Calculated properties

When tetragonal Ni9GeSb2 (space group P4/mmm) is calculated with PET-OMat-S (machine-learned potential), the B0 is 175 GPa.
When orthorhombic La3B4(100) (space group Immm) (7.9 Å thick film) is calculated with HSE06 hybrid DFT, the theoretical VBM–CBM gap is 0.0 eV.
We ran MACE-MPA-0 (machine-learned potential) on orthorhombic BaScCuTe2Se (space group Cmc21) and found that its E_form is -1.3 eV/atom.
When a Ru-on-Hf substitution (RuHf) (6-fold site) in tetragonal Hf3Ge2 (space group P4/mbm) (sublattice concentration 1/18) is calculated with DFT-LDA (remark: doubtful: it includes the strain energy of another functional's geometry), the substitution energy is 1.6 eV.
When orthorhombic Mo2Pd10Cu3Ag (space group Amm2) is calculated with HSE06 hybrid DFT, the DOS near EF (about ±0.4 eV) is 0.505 states/eV per atom.
When hexagonal Y3RhGa3Sn2 (space group P-62m) is calculated with r2SCAN meta-GGA, the E_form is -0.8 eV/atom.
When trigonal Ta2Nb2CN3(11-20) (space group P-3m1) (7.7 Å thick film) is calculated with r2SCAN meta-GGA, the γ_surf is 2.5 J/m2.
We ran SevenNet-l3i5+D3(BJ) (machine-learned potential) on a Pb-on-Sc substitution (PbSc) (site 2 of 2) in monoclinic Sc4In2AlN7 (space group C2/m) (sublattice concentration 1/8) and found that its substitution energy is 6.9 eV.
We ran r2SCAN meta-GGA on a Mo-on-Ta substitution (MoTa) in monoclinic Y2TaNbO8 (space group Cm) (sublattice concentration 1/4) and found that its theoretical largest energy gap near the Fermi level is 2.383 eV and its theoretical energy separation between the highest filled and lowest empty states is 0.718 eV.
When triclinic Rb5Co2O4 (space group P-1) is calculated with r2SCAN+rVV10, the maximum atom-resolved spin moment is 2.345 μ_B.
When tetragonal MgCrPd6 (space group P4/mmm) is calculated with r2SCAN meta-GGA, the DOS near EF (about ±0.4 eV) is 0.912 states/eV per atom and the maximum atom-resolved spin moment is 3.481 μ_B.
When monoclinic Sr2ZnNBi(010) (space group P21/m) (8.4 Å thick film) is calculated with vdW-DF-cx (remark: doubtful: it includes the strain energy of another functional's geometry), the γ_surf is 1.0 J/m2.
When rhombohedral BeZn3Te3S (space group R3m) is calculated with HSE06 hybrid DFT, the CBM effective mass is 0.26 m0.
When MgCdS2 (space group P-4m2) is calculated with PBEsol0, the arithmetic mean of the Voigt and Reuss shear moduli is 19.33 GPa, the Hill Young's modulus EH is 52.69 GPa, the enthalpy of mixing ΔH_mix from the F-43m end members CdS and MgS is -0.787 meV per atom, the Voigt-Reuss-Hill Poisson ratio ν_VRH is 0.363, the longitudinal sound speed in the polycrystalline material is 5.017 km/s and the transverse sound velocity vt of the polycrystalline aggregate is 2.328 km/s.
We ran r2SCAN+SOC on the (11-20) surface of CoNiCu2 (space group R-3m) (3.7 Å film) and found that its DOS near EF (about ±0.2 eV) is 0.628 states/eV per atom, its maximum atom-resolved spin moment is 2.028 μ_B and its largest absolute orbital contribution to an atom's magnetic moment is 0.092 μ_B.
We ran r2SCAN meta-GGA on rhombohedral Mg2GaIn3O8 (space group R3m) and found that its E_form is -2.2 eV/atom.